compound  system  functional  remark  density of states within about 0.2 eV of the Fermi level [states/eV per atom]
Pt3Au2Cu  (100)-oriented film, approximately 9 Å thick, indexed in the ordered unit cell, with In on the outermost Au sites  r2SCAN  doubtful  0.520